Computed values

| Compound | Symmetry | Case | Functional | Remark | Result |
|---|---|---|---|---|---|
| 180° domain wall on (010) in polar orthorhombic (Pca21) Zr0.964Si0.036O2 | - | with the tetragonal pattern reversed and the polar layers in register, which is locally Pbca, one random arrangement of 168 sites | HSE06 on r2SCAN+rVV10 geometries | not checked against measurements; a lower form on the path isn't counted | areal energy density of the domain wall 26 mJ/m² |
| gaseous Fe(chd)(CO)3⁺ | - | doublet, cation of: tricarbonyl(1,3-cyclohexadiene)iron | PBE0-D3(BJ)//ωB97X-D3(BJ) | - | electronic energy of the quartet relative to the doublet 0.54 eV |
| hydroxylated α-phase Al2O3(0001) at 15.3 bridging OH per nm² | - | reaction O-H* + (O)2Ta(NMe2)3* → (O)3Ta(NMe2)2* + HNMe2 (later ligand exchange; following O-H* + Ta(NMe2)5 → O-Ta(NMe2)4* + HNMe2 and then O-H* + O-Ta(NMe2)4* → (O)2Ta(NMe2)3* + HNMe2; the grafted Ta is bonded to two O and one OH of the surface), 1.37 nm² cell | rev-vdW-DF2//r2SCAN+rVV10 | r2SCAN+rVV10 missed its lab check on barriers; the path ends above the lowest product, and the step's own rise may be far lower | overall Ea (max. rise from any state to a later state, incl. desorption) 1.88 eV |
| elementary step CH3F* + * → CH3* + F* on Rh(100) | - | - | r2SCAN+rVV10//rev-vdW-DF2 | not checked against measurements | surface reaction energy ΔE, each adsorbate in its own cell -1.01 eV |
| tetragonal SrTiO3(001) (SrO termination), clean at the outset, carrying 2.5 adsorbed HBr per nm² | - | 1.21 nm² cell | r2SCAN+rVV10 | from a provisional projection | mean ICOHP of the intact back bonds to Sr, Ti before the modification (surface O bonded to 1 H of the added atoms) -2.13 eV; mean ICOHP of the intact back bonds to Sr, Ti after the modification (surface O bonded to 1 H of the added atoms) -1.38 eV |
| alpha-quartz SiO2 | P3221 | Zr on Si's site next to a vacancy of Si, net spin 0 μB at charge 0 and 1 μB at charge -1 | DD-r2SCAN | a lower electronic state was found; such values missed their lab check | vertical optical emission energy, conduction band to defect, charge 0 before capture 0.88 eV; vertical absorption energy for exciting an electron from the defect at charge -1 to the conduction band 10.09 eV; vertical luminescence energy for valence-band hole capture, initial defect charge -1 0.49 eV; vertical optical ionization energy, hole to the valence band, initial charge state 0 9.70 eV |
| H-passivated Si(110) (one H per top-layer Si) after substitution of F for H at 0.8 nm⁻² | - | recoil ejection of SiF from the surface, kick along the outward normal to the group SiF as a whole, which has 3 Si-Si bonds to the surface and whose Si lies 1.31 Å below the highest atom, 1.25 nm² cell at 0 K, one trajectory after a recoil of 10.1 eV | r2SCAN molecular dynamics | - | upward displacement of the SiF after 93.6 fs 3.53 Å; upward displacement of the SiF after 120.6 fs 4.01 Å |
| amorphous gallium-zinc oxide (1:5 Ga:Zn) | - | O atom (bonded to 1 Ga and 3 Zn; 3.53 Å from the defect) at an O vacancy (charge +2; the missing O was bonded to 1 Ga and 2 Zn; nearest metals Ga at 2.4 Å, Zn at 2.7 Å, Zn at 2.7 Å, Zn at 2.7 Å and Zn at 2.8 Å) | LAK on r2SCAN geometries | such values missed their lab check; a learned potential made the glass | ¹⁷O quadrupole coupling constant (C_Q) 4.05 MHz |
| a shorted capacitor of wurtzite GaN (0001) between RuO2-ended SrRuO3(001) electrodes | - | 8 cation planes thick, cubic perovskite SrRuO3 strained to fit the film, single domain, planes counted from the interface that the polarization points away from | r2SCAN+rVV10 | not checked against measurements; an electrode reconstructed; an interface reacted | N(EF) in cation plane 7 0.0053 per eV per cation; N(EF) in cation plane 8 0.022 per eV per cation |
| CH2CH2I* on CH2CHCHCH2-precovered Mo(110), 1.8 CH2CHCHCH2 nm⁻² | - | 1.12 nm² cell | r2SCAN+rVV10//rev-vdW-DF2 | the same calculation in rev-vdW-DF2 missed its lab check on clean surfaces; an adsorbed state may be short-lived; the layer has a lower arrangement that the search missed | formation energy (gas-phase references: CH4, HI, H2) 0.29 eV |
| the reaction Ni(CH2CHCH2)(Cp)* → Ni(CH2CHCH)(Cp)* + H* on Al/Ni-terminated NiAl(110) precovered with 22.4 Ni per nm² | - | 0.94 nm² cell | harmonic transition-state theory on r2SCAN+rVV10//rev-vdW-DF2 | the same calculation in rev-vdW-DF2 missed its lab check on clean surfaces' barriers; the surface itself rearranges; may include the slab's own magnetism; the program warned about an electronic state; an adsorbate's ring lies on the surface, and has nearly left its metal; an adsorbed state may be short-lived; the layer rearranges into a higher form than its reference, and a lower one may exist; only an estimate, as no saddle converged; may be too fast, as any rise to the separated fragments isn't counted | base-10 logarithm of the forward reaction rate constant in s⁻¹ at 200 °C 10.1; base-10 logarithm of the forward reaction rate constant in s⁻¹ at 300 °C 10.6; base-10 logarithm of the forward reaction rate constant in s⁻¹ at 400 °C 10.9 |
| (0001)-oriented β-Si3N4 with surface concentrations of 6.0 × 10¹⁴ NH2/cm² and 6.0 × 10¹⁴ NH/cm² | - | O atom (in C2CoNO3; bonded to N) of the adsorbed product of the step Co(CO)3(NO) → Co(CO)2(NO)* + CO, coverage 0.67 per nm² | HSE06 ΔSCF on r2SCAN+rVV10 geometries | its lab check passed, but had no case like this; the product may have lower forms; less sure, as electrons probably drifted into a level that the hole pulls down | EB(O 1s) (adsorbate-free surface E_vac = 0, calibrated to one experimental line) 536.78 eV |
| combined attack of H3PO4 and H3O⁺ on a Si(OSiH3)2(OH)-OSiH3 cluster representing SiO2 with Si–O bond rupture in aqueous medium | - | 3 further explicit waters, etchant at 1 mol/L, its parts already together, an alternative to the lowest path found, associative path | ωB97M-V/C-PCM//B3LYP-D4 | this method missed its lab check | largest free energy barrier at 25 °C measured from the reactants or any preceding minimum 83.0 kJ mol⁻¹ |
| missing Si atom close to the Si2N2O/Si(001) heterointerface | - | 2.3 Å into the Si from interface 1, at a site bonded to 4 Si | HISS | one site in one model; one charge is only metastable; a nearby site is lower; a lower state of another sort isn't counted; includes a wider rearrangement of the stack; the same calculation in HSE06 missed its lab check | thermodynamic transition level ε(0/-1) relative to the Si valence band maximum 1.73 eV |
| 3C-SiC | F-43m | substitutional Au on the Si site, net spin 3 μB at charge 0 and 2 μB at charge -1 | HSE06 + one-dimensional multiphonon theory | the spin is unsure; other routes probably dominate; such values missed their lab check badly, and real capture can be far faster | direct NMP hole capture cross section, 300 K, charge state -1 1.6e-23 cm²; direct NMP hole capture cross section, 150 K, charge state -1 8.4e-24 cm²; direct NMP hole capture cross section, 450 K, charge state -1 5.5e-23 cm²; hole trapping coefficient at 300 K via direct multiphonon emission, trap charge state -1 prior to capture 1.5e-16 cm³/s; local Arrhenius activation energy of the cross-section for capturing a hole at charge -1, near 300 K 0.06 eV |
| C | Fd-3m | Be substitutional paired with a Sn substitutional, charge -1, spin 1/2, about C3v symmetry, nucleus: Be with 6 C at 1.62 to 2.06 Å and 1 Sn at 1.96 Å, part of the defect and with the most spin | hybrid DFT (HSE06) | - | ⁹Be hyperfine tensor principal value of least absolute size -34.3 MHz; principal ⁹Be hyperfine coupling of middle magnitude -34.3 MHz; largest-magnitude principal ⁹Be hyperfine value -47 MHz |
| adsorbed HBr splitting into Br* and H* on the Mo/Si-terminated (110) facet of tetragonal MoSi2 | - | - | optB88-vdW//rev-vdW-DF2 | not checked against measurements | surface reaction energy ΔE, each adsorbate in its own cell -1.30 eV |
| elementary step Si3H8* + F* → SiH3SiH2SiH2* + HF* on HfSi(210) with Si termination (b < c < a setting) | - | - | r2SCAN+rVV10//rev-vdW-DF2 | the same calculation in rev-vdW-DF2 missed its lab check; an adsorbate has partly split; the barrier may be too low, as DFT didn't follow the whole path | ΔE‡ from the separately adsorbed reactants 1.96 eV |
| wz-GaN:Ca,Zr with 16.7% Ca and 16.7% Zr as percentages of all cation sites | - | (0001) film at -2% biaxial strain, one quasi-random Ga32Ca8Zr8N48 cell | r2SCAN+rVV10 | not checked against measurements | thickness-mode electromechanical coupling coefficient kt² 2.8 % |
| baddeleyite-type HfO2 | - | substitutional Al on the Hf site paired with substitutional Lu on the Hf site, charge -1, spin 1/2, about C1 symmetry, nucleus: Hf with 7 O at 2.02 to 2.30 Å, 2.14 Å from the atom with the most spin | PBEsol on HSE06 geometries | this charge is never the stable one | Voronoi spin population of the atom -0.011 electrons |
| atomic Cl adsorbed on Ru/Si-terminated CsCl-type RuSi(110) precovered with 3.1 Cl per nm² | - | 0.97 nm² cell | rev-vdW-DF2 | - | Bader charge on the adsorbate (net) -0.53 e; adsorption-induced work function change -0.08 eV; highest-frequency harmonic mode of the adsorbate 208 1/cm |
| a-InGaZnO (In:Ga:Zn = 2:3:1) | - | In atom (bonded to 6 O; 3.87 Å from the defect) at interstitial H (charge -1; as H on metal; nearest metals Ga at 1.6 Å, In at 2.0 Å, Zn at 3.0 Å, Ga at 3.1 Å and In at 3.5 Å) | DFT (r2SCAN) | such values missed their lab check, which had only other elements; a learned potential made the glass; usually not the lowest form at this charge; includes a lasting rearrangement of the glass; the sign means little, as η is near 1 | C_Q(¹¹⁵In) -129 MHz; quadrupolar asymmetry parameter ηQ 0.98 |
| complex of TaH(CH3O)4 with CH3OSiH2SiH3 formed when Ta(CH3O)5 and Si2H6 exchange ligands in the gas phase | - | singlet | PW6B95-D3(BJ)//ωB97X-D3(BJ) | not checked against measurements | enthalpy change from the free reactants at 298 K -4.8 kJ mol⁻¹ |
| gaseous TaO2(OH) | - | name: hydroxodioxotantalum | G0W0@ωB97X-D3(BJ)//ωB97X-D3(BJ) | not checked against measurements | binding energy of occupied level 1, counted from the highest, with levels of like energy grouped 10.4 eV; binding energy of occupied level 2, counted from the highest, with levels of like energy grouped 11.3 eV; binding energy of occupied level 3, counted from the highest, with levels of like energy grouped 11.6 eV; binding energy of occupied level 4, counted from the highest, with levels of like energy grouped 11.9 eV; binding energy of occupied level 5, counted from the highest, with levels of like energy grouped 12.5 eV; binding energy of occupied level 6, counted from the highest, with levels of like energy grouped 12.9 eV |
| Si0.5Ge0.5(100)-(2×1), with one Cl on each dimer atom | - | etch step (*Ge)(*Si)SiCl2 + HCl(g) → (*Ge)SiCl3 + *SiH (HCl breaking the Si-Si back bond; once the site has reacted with 1 HCl), 1.22 nm² cell | r2SCAN+rVV10 | not checked against measurements; includes the strain of a crowded layer; one random arrangement of the alloy; other bonds change too | product energy minus the sum of the isolated reactant energies -0.78 eV |
| ZnO | - | substitutional Pb on the Zn site, charge +1, spin 1/2, about C3v symmetry, nucleus: O with 3 Zn at 2.00 to 2.01 Å and 1 Pb at 2.19 Å, 2.19 Å from the atom with the most spin, mean of 4 alike | PBEsol on HSE06 geometries | - | isotropic ¹⁷O hyperfine constant A_iso -60.0 MHz; anisotropic ¹⁷O hyperfine coupling constant b (A∥ = a + 2b) -22.5 MHz; ¹⁷O quadrupolar coupling constant CQ -1.74 MHz; Voronoi spin population of the atom 0.142 electrons |
| polar o-HfO2 with 6.25% of the cations replaced by Lu and 1.56% of the O sites left vacant as compensation | - | (001) film at -2% biaxial strain, one quasi-random Hf30Lu2O63 cell, single domain, axis 1 the long one and 3 along the polarization as counted from fluorite | r2SCAN+rVV10 | not checked against measurements | elastic constant C44 96 GPa; elastic constant C55 99 GPa; elastic constant C66 143 GPa |
| a-InGaZnO (In:Ga:Zn = 1:3:6) | - | Zn atom (neighbours O at 2.01, 2.01 and 2.02 Å; H at 1.75 Å; nearest metal Ga at 2.86 Å; 1.75 Å from the defect) at an O vacancy holding two H (charge 0; as two H on metals; the missing O was bonded to 1 Ga and 3 Zn; nearest metals Ga at 1.6 Å, Zn at 2.1 Å, Zn at 2.2 Å, Zn at 2.7 Å and Zn at 3.4 Å) | r2SCAN ΔSCF | not checked against measurements; a learned potential made the glass | ΔBE(Zn 2p) relative to the Zn mean in the defect-free film 0.58 eV |
| gaseous BH(iPr)2 | - | name: diisopropylborane | r2SCAN-D4//ωB97X-D3(BJ) | this method's mean absolute error is over its lab check's limit | first vertical ionization energy 9.34 eV |
| dangling bond on Si bonded to two C and one O, near the interface between SiO2 and the underlying 3C-SiC(001) | - | 0.8 Å into the 3C-SiC from interface 1, total charge 0, reaction: Si• + H2 → Si-H + H | RPBE | one path at one site in one model; the same calculation in HSE06 missed its lab check | ΔE of reaction, isolated reactants to isolated products 1.46 eV |
| amorphous In-Ga oxide (In:Ga = 1:2) | - | Ga atom (bonded to 4 O; 3.84 Å from the defect) at an O vacancy (charge +2; the missing O was bonded to 1 In and 2 Ga; nearest metals Ga at 1.7 Å, Ga at 2.0 Å, In at 2.5 Å, Ga at 3.0 Å and Ga at 3.0 Å) | DFT (r2SCAN) | not checked against measurements; a learned potential made the glass; without the cell's charged background, about 0.2 eV higher per unit of positive charge; with the core hole its sign may differ | Ga 1s binding energy shift in the initial-state approximation, relative to the Ga mean in the pristine film 0.20 eV; Ga 1s BE shift (initial state only, same atom, defective minus pristine) 0.06 eV |
| O vacancy close to the GaN(0001)/HfO2 interface | - | 3.9 Å into the amorphous HfO2 from interface 2, the N face, (000-1), of GaN against HfO2, at a site bonded to 4 Hf | TASK | one site in one model; shallow levels aren't counted; the defect moves or rebonds away from this site; a lower structure may be missing | stable charge state q for EF anywhere in the GaN band gap 2 e |